TiPtSi2 (Pmn21), (100) surface, 6.0 Å film by r2SCAN+SOC => workfunction 4.6 eV
BaSrAu4, (100)-cut slab, thickness ≈ 7 Å, indexed as {11-20} in the underlying hexagonal cell, Ni substituted for the outermost Au by DFT (PBEsol) => workfunction 3.3 eV
AuGa, (10-10)-cut slab, about 10 Å thick, with lead in place of the outermost gallium by vdW-DF-cx => workfunction 3.7 eV
ScPd, (110)-cut slab, about 9 Å thick, with zirconium in place of the outermost scandium by DFT (r2SCAN) => workfunction 2.9 eV